DFT results

Task: estimate the transition-state theory on r2SCAN+rVV10 result for MoO2Cl2 adsorbed on a full inhibitor layer of trimethoxy(phenyl)silane (bound by SiPh(OMe)3 + H* → SiC8H11O2* + CH4O; 2.1 per nm²), less one molecule per cell, on amorphous SiO$_2$ with 4.1 OH/nm² (1.45 nm² surface unit cell, gas-phase pressure of 10 Pa) (remark: not checked against measurements; one patch of a glass that a learned potential made; the reference layer relaxed to a lower form; the slab has a lower form; with estimated vibrations).
Answer: log10(θ) at adsorption-desorption equilibrium for the intact molecule, 400 °C, reactions ignored -6.5